HSE06 hybrid DFT gives Ga2Mo (space group P6_222, no. 180) a magnetic moment of 0.14 μB/atom.
r2SCAN meta-GGA gives W4ReSi10 (space group I4/m) a formation energy of -0.30 eV/atom.